Simulation summary

## CrTiBr6 (P-31c)
r2SCAN+U+rVV10 results
shear modulus: 10 GPa
E: 26 GPa

## HfMnSb2 (P-3m1), (01-11) surface
r2SCAN meta-GGA results
electron work function: 4.6 eV